Calculated properties

We ran DFT (LDA) on a neutral selenium antisite on the sulfur site (Se(S)) (next to 2 Mo and 1 W) in WMo3S2Se6 in Pm (24-atom cell, chemical potentials of the pure elements) (remark: doubtful: it includes the strain energy of another functional's geometry) and found that its defect formation energy is 0.73 eV.